Simulation summary

Task: estimate the DFT (r2SCAN) result for a (100)-oriented surface of ZrTa₂N [P4/nmm] (ZrTa₂N-terminated, with ZrTa₂N beneath).
Answer: Δz of surface Zr (positive away from the slab center) -0.22 Å and Δz of surface N (positive away from the slab center) -0.21 Å

Q: What does DFT (r2SCAN) give for a (101̄0)-oriented surface of AgIrSbO₆ [P3̄1c] (terminated by a half-occupied layer of Ag₂O₄, with IrSb beneath)?
A: The Δz of surface Ag (positive away from the slab center) is -0.16 Å.

Task: estimate the DFT (r2SCAN) result for the (110) surface of Ti5Te [Cmmm] (ending in half a plane of Te over Ti).
Answer: Δz of surface Te (positive away from the slab center) -0.04 Å

Q: What does DFT (r2SCAN) give for a (001)-oriented surface of Ba₂SrRhO₆ [C2/m] (terminated by a half-occupied layer of Sr, with O beneath)?
A: The Δz of surface Sr (positive away from the slab center) is -0.12 Å.

Task: estimate the r²SCAN+rVV10 result for the (01-12) surface of Ba4O3 [R-3m] (ending in half a plane of O over Ba).
Answer: Δz of surface O (positive away from the slab center) -1.51 Å

Q: What does DFT (r2SCAN) give for a (210)-oriented surface of ZrPdSi [Pnma] (Si-terminated, with Zr beneath)?
A: The Δz of surface Si (positive away from the slab center) is -0.01 Å.

Q: What does r²SCAN+U give for a (001)-oriented surface of LiMnPO₄ [Cmcm] (terminated by a half-occupied layer of Mn, with O beneath)?
A: The Δz of surface Mn (positive away from the slab center) is -0.27 Å.

Task: estimate the DFT (r2SCAN) result for a (110)-oriented surface of Sc₂FeRh₅B₂ [P4/mbm] (terminated by a half-occupied layer of Fe, with ScRh₂ beneath).
Answer: Δz of surface Fe (positive away from the slab center) -0.12 Å

Q: What does DFT (r2SCAN) give for a (001)-oriented surface of YMgAu₄ [C2/m] (terminated by a half-occupied layer of Mg, with Au beneath)?
A: The Δz of surface Mg (positive away from the slab center) is -0.36 Å.

Q: What does r²SCAN+rVV10 give for a (100)-oriented surface of Cs₃CdCl₅ [I4/mcm] (terminated by Cs (out of CsCl₂), with 2 Cl (out of CsCl₂) and CsCdCl beneath)?
A: The Δz of surface Cs (positive away from the slab center) is -0.28 Å.

Q: What does DFT (r2SCAN) give for the (011) surface of La2Ni2Zn [Immm] (ending in La over Ni)?
A: The Δz of surface La (positive away from the slab center) is 0.05 Å.

Task: estimate the DFT (r2SCAN) result for the (20-1) surface of Ba2Ca(BO3)2 [C2/m] (ending in BO over Ba).
Answer: Δz of surface B (positive away from the slab center) -0.36 Å and Δz of surface O (positive away from the slab center) -0.25 Å